DFT (LDA) run on bilayer of α-In2Se3-type Al2Te3 (fourfold side down) on α-In2Se3-type Al2Te3 (fourfold side up) in AcBbA AbBcA stacking, sites lettered from the bottom, anions in capitals (remark: not checked against measurements) finished: ΔE relative to AcBbA BcCaB stacking = 75.32 meV per unit cell, interlayer gap Δz between the interfacial atomic planes = 4.202 angstrom